[r2SCAN-L] A15 RhCr3 (No. 223), +0.5% (001) biaxial strain: cell volume per atom = 12.2 Å³/atom
[HSE06] Cd2Zr3O8 (C2/m), +0.5% biaxial strain in the (010) plane: calculated minimum direct energy gap = 4.905 eV, energy relative to the unstrained structure = 0.385 meV/atom, average in-plane normal stress (+ tensile, − compressive) = 1.123 GPa
[vdW-DF2] RbSmO2 (R-3m), +1.5% uniaxial strain along [0001]: DOS near E_F (about ±0.2 eV) = 1.210 states/eV per atom, average Fermi velocity = 0.416 10⁵ m/s, spin polarisation near the Fermi level = 100 %, largest single-site spin moment (m_max) = 4.963 μB
[r2SCAN] tetragonal Sn3Co12Cr (No. 123) (remark: doubtful: it includes the strain energy of another functional's geometry): heat of formation = 0.23 eV atom⁻¹